{"compound": "La4 O7 Pd1", "space_group": "C2/m, no. 12", "system": "valence-band holes", "method": "r²SCAN + SOC", "remark": "The undoped crystal's own electrons and holes change the coefficient by 10 μV/K or more up to 10¹⁸ per cm³ at 600 K and up to 10²⁰ at 900 K, and the second set's often at heavier doping and lower temperature too. Those values, of which some even have their sign reversed, hang on the gap, and on giving electrons and holes the same relaxation time. r2SCAN usually makes a gap too narrow. HSE06 gives these bands a gap of 2.17 eV", "Seebeck coefficient S at room temperature and doping concentration 1e+18 cm⁻³ [uV/K]": 692, "Seebeck coefficient S at room temperature and doping concentration 1e+19 cm⁻³ [uV/K]": 493, "Seebeck coefficient S at room temperature and doping concentration 1e+20 cm⁻³ [uV/K]": 295, "Seebeck coefficient S at room temperature and doping concentration 1e+21 cm⁻³ [uV/K]": 96}
{"compound": "B2 TiRu", "system": "valence-band holes", "method": "r²SCAN + SOC", "remark": "The undoped crystal's own electrons and holes change the coefficient by 10 μV/K or more up to 10²¹ per cm³ at 300 K, up to 10²¹ at 600 K and up to 10²¹ at 900 K, and the second set's often at heavier doping and lower temperature too. Those values hang on the overlap, and on giving electrons and holes the same relaxation time. HSE06 gives these bands no gap", "Seebeck coefficient S at room temperature and doping concentration 1e+18 cm⁻³ [uV/K]": 3, "Seebeck coefficient S at room temperature and doping concentration 1e+19 cm⁻³ [uV/K]": 3, "Seebeck coefficient S at room temperature and doping concentration 1e+20 cm⁻³ [uV/K]": 3, "Seebeck coefficient S at room temperature and doping concentration 1e+21 cm⁻³ [uV/K]": 3}